Compound & Space group & Method & Formation energy per atom [eV/atom] \\
\hline
K2AlTlTe4 & I-42m & LDA & -0.69 \\
In$_2$Pd & #123 & PBEsol & -0.37 \\